Calculated properties

Within r2SCAN meta-GGA, substitutional N on the O site (NO) (site 4 of 4) in Dion–Jacobson layered perovskite CsBiNb2O7 (substitution level 1/28) is found to have a unit-cell parameter a of 11.54 Å, a b-axis lattice constant of 5.432 Å, a c lattice constant of 5.511 Å, a mean dopant–neighbour distance over the 2 closest atoms of 2.094 Å and an atomic volume change ΔΩ/Ω0 of 0.537 %.